DFT results

formula & space group & system & functional & length of lattice vector a [Å] & lattice parameter b [Å] & unit-cell parameter c [Å] & average distance from the dopant site to its 4 nearest neighbors [Å] & lattice volume change on a per-atom basis [%] \\
\hline
Cu$_{2}$GeS$_{3}$ & Imm2 & I$_{\mathrm{S}}$ (next to 2 Cu and 2 Ge), 1-in-15 replacement & DFT (r2SCAN) & 3.904 & 11.15 & 5.238 & 2.732 & 3.787 \\